Simulation summary

Crystal  Symmetry  Case  Theory  Remark  Result  experiment
As1 Ge1 Hg1 P1  I2₁2₁2₁, No. 24  -  PBEsol  -  theoretical band gap 0.0 eV  -
In2 Mg1 N4 Zr1  I4̄2m, No. 121  -  r²SCAN+D3(BJ)-ATM  -  softest optical mode frequency at q = 0 (negative if unstable) 134.0 cm^-1; mean clamped-ion dielectric constant 6.081; n_avg (long-wavelength limit, mean over directions) 2.466; Δn (ne − no) 0.033  -
Cr1 Pd3  Pm3̄m, No. 221  lattice fixed to that of CrRh₃  rVV10+SOC  -  N(E) within ~0.2 eV of EF 1.157 states/eV per atom; maximum site-projected spin moment 2.558 μB; maximum absolute site-resolved orbital moment m_orb 0.022 μB  -
NaCl-type magnesium telluride  -  -  HSE06  doubtful: it includes the strain energy of another functional's geometry  ΔHf -1.0 eV/atom  MgTe (phase not stated): formation enthalpy -50 kcal/mol (298 K)